Calculated properties

Compound; Space group; System; Functional; Result
Mo1 O6 W1; P4mm, No. 99; uniaxially strained by +3% along [100], zero transverse strain; PET-MAD-S 1.6 (machine-learned potential); "strain energy 11.09 meV/atom; σ (uniaxial, tension positive) 8.344 GPa"
Se3 Te1 W2; -; 2D sheet, ΔL/L_0 = +2.25% along the in-plane direction orthogonal to a shortest lattice vector, other dimensions clamped; Stillinger-Weber (force field); "strain energy 5.869 meV/atom; uniaxial membrane stress (negative in compression) 2.543 N/m"
Na3OI; Pm-3m; -1.2% biaxial strain in the (001) plane; SevenNet-0 (machine-learned potential); "strain energy 1.339 meV/atom; average of the two in-plane principal stresses (tension taken as positive) -0.869 GPa"
Fe3 Mn2 Ni7; Fmmm, No. 69; biaxially strained by -0.5% in the (001) plane; MACE-MPA-0 (machine-learned potential); "strain energy 0.698 meV/atom; average of the two in-plane principal stresses (tension taken as positive) -1.969 GPa"